Computed values

TiAl2 (space group I41/amd), (001) surface, 12.1 Å film by r2SCAN meta-GGA => work function φ 4.3 eV
SnGe11 (space group P-4m2), neutral Ge vacancy (site 1 of 6), 24-atom cell by r2SCAN meta-GGA => average outward displacement of the defect's nearest neighbors -0.109 Å, greatest distance moved by any host atom 0.124 Å
orthorhombic Mn2Ni5Si (space group No. 55), Co substituting for Mn (Co(Mn)), 1-in-8 replacement by r2SCAN meta-GGA => DOS near EF (about ±0.4 eV) 0.500 states/eV per atom, spin polarization ratio near the Fermi energy -20.77 %, total spin magnetic moment of the cell 38.6 μ_B, largest local spin magnetic moment μ_spin 3.701 μ_B
cubic NbIrPb (space group No. 216) by SevenNet-0 (machine-learned potential) => longitudinal sound velocity vl (polycrystalline) 3.625 km/s, aggregate shear-wave velocity VS 1.250 km/s, elastic Debye temperature θD 152.7 K